Computed values

## low-density a-InGaZnO<sub>4</sub> (ρ = 5.24 g/cm³), O atom (bonded to 1 In and 2 Ga; 2.94 Å from the defect) at interstitial H (charge -1; as a hydroxyl; nearest metals Ga at 2.4 Å, Zn at 2.5 Å, Ga at 2.6 Å, Zn at 2.6 Å and Zn at 3.0 Å)
r²SCAN results
remark: such values missed their lab check; a learned potential made the glass; metals trap two of the electrons, and in HSE06 such forms are almost never as stable as charge +1; includes a lasting rearrangement of the glass
¹⁷O quadrupole coupling C_Q (eQV_zz/h): 4.82 MHz
asymmetry parameter of the nuclear quadrupole interaction: 0.34